DFT results

With DFT-LDA, we obtain for rhombohedral Ga3Al4N7 [R3m, no. 160] (remark: doubtful: it includes the strain energy of another functional's geometry) an enthalpy of formation of -1.34 eV atom⁻¹.

With r2SCAN+D3(BJ), we obtain for Ca3MgCu2 [P4/mmm] an enthalpy of formation of 0.00 eV atom⁻¹.

With GGA-PBEsol, we obtain for tetragonal ordered RuGe0.4Si0.6 [P4/mmm, no. 123] an enthalpy of formation of -0.55 eV atom⁻¹.

With r²SCAN, we obtain for Zn5S2Se2Te [I-4m2] an enthalpy of formation of -0.82 eV atom⁻¹.